DFT results

compound, symmetry, case, functional, remark, result, measured
orthorhombic In4AlSb5, Imm2, "(100) surface, film 6.9 angstroms in thickness", PET-MAD-S 1.6+D3(BJ) (machine-learned potential), -, surface energy 0.62 J/m2, -
tetragonal Mg4SnSi, P4/mmm, -, MACE-MPA-0 (machine-learned potential), -, highest zone-centre vibration of the computed cell 261.2 cm⁻¹, -
rhombohedral Ge5Si9, R3m, -, DFT (PBEsol), -, lattice constant a 3.905 Å; lattice constant c 66.95 Å, -
monoclinic tungsten sulfoselenide, C2/m, "two-dimensional crystal, 1 layer thick", PBE+D3(BJ), -, cleavage energy 0.56 J/m2, -
zinc-blende cadmium selenide, F-43m, "(110) surface, film 4.3 angstroms in thickness", HSE06@PBE, -, ionization potential 6.26 eV, "CdSe (phase not stated): ionisation energy = 6.62 eV (single crystal, (110) face, 1x1 surface)"
hexagonal FeCo2, P-6m2, "(11-20) surface, film 3.7 angstroms in thickness", r2SCAN meta-GGA, -, magnetic moment 2.26 μB/atom, -
monoclinic Ga2AlAs3, Cm, -, HSE06 hybrid DFT, -, theoretical widest gap near the Fermi level 1.596 eV; theoretical gap between filled and empty levels 1.596 eV, -
HfSnS2Se2, P3m1, "neutral S vacancy (next to 3 Hf), 24-atom cell, from the pure elements", PBE+D3(BJ), -, formation energy 4.33 eV, -
Si12C10SnGe, Amm2, -, DFT (PBEsol), -, volume 11.8 Å³/atom, -
monoclinic manganese selenide, C2/m, "N_i[0], biaxially strained by +2% in the (11-20) plane, cell of 36 atoms", DFT-LDA, doubtful, net spin moment of the cell 0.333 μB; largest spin moment on one atom 4.440 μB, -
orthorhombic In5P4As, Imm2, "(100) surface, film 4.2 angstroms in thickness", r2SCAN meta-GGA, doubtful: it includes the strain energy of another functional's geometry, surface energy 0.56 J/m2, -
trigonal Al4TeSe2S, P3m1, -, PBE+D3, -, theoretical widest gap near the Fermi level 0.387 eV; theoretical gap between filled and empty levels 0.387 eV, -